Simulation summary

SrCaTi2O6 (space group Pmc2_1, no. 26); DFT (r2SCAN); density: 4.57 g/cm³; energy above competing phases: 13 meV/atom; cohesive energy: 6.47 eV/atom